Calculated properties

At the HSE06 + SOC level, Sr3BiN (space group Pm-3m) shows an undoped electrical conductivity over relaxation time at 300 K of 1.8e-05 ×10¹⁸ per Ω m s, an undoped electrical conductivity over relaxation time at 600 K of 0.013 ×10¹⁸ per Ω m s and an undoped electrical conductivity over relaxation time at 900 K of 0.16 ×10¹⁸ per Ω m s.
According to r²SCAN + SOC, Ga2AlAsTe3 (space group Cm) (remark: The undoped crystal's own electrons and holes change the coefficient by 10 μV/K or more up to 10¹⁹ per cm³ at 600 K and up to 10¹⁹ at 900 K, and the second set's often at heavier doping and lower temperature too. Those values, of which some even have their sign reversed, hang on the gap, and on giving electrons and holes the same relaxation time. r2SCAN usually makes a gap too narrow. HSE06 gives these bands a gap of 0.75 eV) has an intrinsic conductivity normalised by the scattering time τ along the axis of highest σ at 300 K of 0.00085 ×10¹⁸ per Ω m s, an intrinsic conductivity normalised by the scattering time τ along the axis of highest σ at 600 K of 0.17 ×10¹⁸ per Ω m s, an intrinsic conductivity normalised by the scattering time τ along the axis of highest σ at 900 K of 1.4 ×10¹⁸ per Ω m s, an electrical conductivity divided by relaxation time (undoped, second-best conducting axis, 300 K) of 0.00066 ×10¹⁸ per Ω m s, an electrical conductivity divided by relaxation time (undoped, second-best conducting axis, 600 K) of 0.13 ×10¹⁸ per Ω m s and an electrical conductivity divided by relaxation time (undoped, second-best conducting axis, 900 K) of 0.98 ×10¹⁸ per Ω m s.
According to r²SCAN + SOC, Ag1 Al1 Cd2 O4 (space group I-42m) (remark: The undoped crystal's own electrons and holes change the coefficient by 10 μV/K or more up to 10¹⁸ per cm³ at 300 K, up to 10²⁰ at 600 K and up to 10²⁰ at 900 K, and the second set's often at heavier doping and lower temperature too. Those values, of which some even have their sign reversed, hang on the gap, and on giving electrons and holes the same relaxation time. r2SCAN usually makes a gap too narrow. HSE06 gives these bands a gap of 1.34 eV) has an a-axis electrical conductivity per relaxation time σ/τ of the undoped material at 300 K of 0.033 ×10¹⁸ per Ω m s, an a-axis electrical conductivity per relaxation time σ/τ of the undoped material at 600 K of 0.90 ×10¹⁸ per Ω m s, an a-axis electrical conductivity per relaxation time σ/τ of the undoped material at 900 K of 3.0 ×10¹⁸ per Ω m s, an intrinsic σ/τ along c at 300 K of 0.032 ×10¹⁸ per Ω m s, an intrinsic σ/τ along c at 600 K of 0.85 ×10¹⁸ per Ω m s and an intrinsic σ/τ along c at 900 K of 2.8 ×10¹⁸ per Ω m s.
According to r²SCAN + SOC, tetraindium triselenide (space group Pnnm) (remark: The undoped crystal's own electrons and holes change the coefficient by 10 μV/K or more up to 10¹⁸ per cm³ at 600 K and up to 10¹⁹ at 900 K, and the second set's often at heavier doping and lower temperature too. Those values, of which some even have their sign reversed, hang on the gap, and on giving electrons and holes the same relaxation time. r2SCAN usually makes a gap too narrow. HSE06 gives these bands a gap of 0.59 eV) has an intrinsic σ/τ along c at 300 K of 0.00026 ×10¹⁸ per Ω m s, an intrinsic σ/τ along c at 600 K of 0.038 ×10¹⁸ per Ω m s and an intrinsic σ/τ along c at 900 K of 0.28 ×10¹⁸ per Ω m s.
At the r²SCAN + SOC level, In2Se3 (space group Cc) (remark: The undoped crystal's own electrons and holes change the coefficient by 10 μV/K or more up to 10¹⁸ per cm³ at 900 K, and the second set's often at heavier doping and lower temperature too. Those values hang on the gap, and on giving electrons and holes the same relaxation time. r2SCAN usually makes a gap too narrow. HSE06 gives these bands a gap of 1.43 eV) shows an intrinsic conductivity normalised by the scattering time τ along the axis of highest σ at 600 K of 0.00032 ×10¹⁸ per Ω m s, an intrinsic conductivity normalised by the scattering time τ along the axis of highest σ at 900 K of 0.015 ×10¹⁸ per Ω m s, an electrical conductivity divided by relaxation time (undoped, second-best conducting axis, 600 K) of 0.00023 ×10¹⁸ per Ω m s, an electrical conductivity divided by relaxation time (undoped, second-best conducting axis, 900 K) of 0.012 ×10¹⁸ per Ω m s, an undoped σ/τ along the least conducting axis at 600 K of 0.00022 ×10¹⁸ per Ω m s and an undoped σ/τ along the least conducting axis at 900 K of 0.011 ×10¹⁸ per Ω m s.
According to HSE06 + SOC, Ga4 Sb2 Se1 Sn1 (space group I-42m) has an undoped electrical conductivity over relaxation time at 300 K of 8.1e-06 ×10¹⁸ per Ω m s, an undoped electrical conductivity over relaxation time at 600 K of 0.0092 ×10¹⁸ per Ω m s and an undoped electrical conductivity over relaxation time at 900 K of 0.14 ×10¹⁸ per Ω m s.
At the r²SCAN + SOC level, Ge3 S4 Sr1 (space group Pm) (remark: The undoped crystal's own electrons and holes change the coefficient by 10 μV/K or more up to 10¹⁸ per cm³ at 900 K, and the second set's often at heavier doping and lower temperature too. Those values hang on the gap, and on giving electrons and holes the same relaxation time. r2SCAN usually makes a gap too narrow. HSE06 gives these bands a gap of 1.19 eV) shows an intrinsic conductivity normalised by the scattering time τ along the axis of highest σ at 600 K of 0.0016 ×10¹⁸ per Ω m s, an intrinsic conductivity normalised by the scattering time τ along the axis of highest σ at 900 K of 0.052 ×10¹⁸ per Ω m s, an electrical conductivity divided by relaxation time (undoped, second-best conducting axis, 600 K) of 0.0012 ×10¹⁸ per Ω m s, an electrical conductivity divided by relaxation time (undoped, second-best conducting axis, 900 K) of 0.037 ×10¹⁸ per Ω m s, an undoped σ/τ along the least conducting axis at 600 K of 0.00012 ×10¹⁸ per Ω m s and an undoped σ/τ along the least conducting axis at 900 K of 0.0036 ×10¹⁸ per Ω m s.
At the r²SCAN + SOC level, dibarium silicide (space group Pnma) (remark: The undoped crystal's own electrons and holes change the coefficient by 10 μV/K or more up to 10¹⁸ per cm³ at 300 K, up to 10¹⁹ at 600 K and up to 10²⁰ at 900 K, and the second set's often at heavier doping and lower temperature too. Those values, of which some even have their sign reversed, hang on the gap, and on giving electrons and holes the same relaxation time. r2SCAN usually makes a gap too narrow. HSE06 gives these bands a gap of 0.32 eV) shows an a-axis electrical conductivity per relaxation time σ/τ of the undoped material at 300 K of 0.043 ×10¹⁸ per Ω m s, an a-axis electrical conductivity per relaxation time σ/τ of the undoped material at 600 K of 0.50 ×10¹⁸ per Ω m s, an a-axis electrical conductivity per relaxation time σ/τ of the undoped material at 900 K of 1.6 ×10¹⁸ per Ω m s, an intrinsic σ/τ along b at 300 K of 0.097 ×10¹⁸ per Ω m s, an intrinsic σ/τ along b at 600 K of 1.0 ×10¹⁸ per Ω m s and an intrinsic σ/τ along b at 900 K of 2.8 ×10¹⁸ per Ω m s.
According to r²SCAN + SOC, Ca1 Cu2 F8 (space group I422) (remark: The undoped crystal's own electrons and holes change the coefficient by 10 μV/K or more up to 10¹⁸ per cm³ at 900 K, and the second set's often at heavier doping and lower temperature too. Those values hang on the gap, and on giving electrons and holes the same relaxation time. r2SCAN usually makes a gap too narrow. HSE06 gives these bands a gap of 3.84 eV; The holes are so heavy that they may hop rather than move in bands, which the calculation assumes) has an undoped electrical conductivity over relaxation time at 900 K of 0.00027 ×10¹⁸ per Ω m s.
At the r²SCAN + SOC level, As1 Ru1 Ta1 (space group F-43m) (remark: The undoped crystal's own electrons and holes change the coefficient by 10 μV/K or more up to 10¹⁹ per cm³ at 900 K, and the second set's often at heavier doping and lower temperature too. Those values hang on the gap, and on giving electrons and holes the same relaxation time. r2SCAN usually makes a gap too narrow. HSE06 gives these bands a gap of 1.32 eV) shows an undoped electrical conductivity over relaxation time at 600 K of 0.0029 ×10¹⁸ per Ω m s and an undoped electrical conductivity over relaxation time at 900 K of 0.091 ×10¹⁸ per Ω m s.
According to r²SCAN + SOC, Be1 Hg4 Se5 (space group I-4) (remark: The undoped crystal's own electrons and holes change the coefficient by 10 μV/K or more up to 10¹⁹ per cm³ at 300 K, up to 10¹⁹ at 600 K and up to 10²⁰ at 900 K, and the second set's often at heavier doping and lower temperature too. Those values, of which some even have their sign reversed, hang on the gap, and on giving electrons and holes the same relaxation time. r2SCAN usually makes a gap too narrow. HSE06 gives these bands a gap of 0.50 eV) has an undoped electrical conductivity over relaxation time at 300 K of 0.21 ×10¹⁸ per Ω m s, an undoped electrical conductivity over relaxation time at 600 K of 0.85 ×10¹⁸ per Ω m s and an undoped electrical conductivity over relaxation time at 900 K of 1.8 ×10¹⁸ per Ω m s.
At the HSE06 + SOC level, Ca3 Ge1 N3 (space group R-3) shows an undoped electrical conductivity over relaxation time at 900 K of 0.0039 ×10¹⁸ per Ω m s.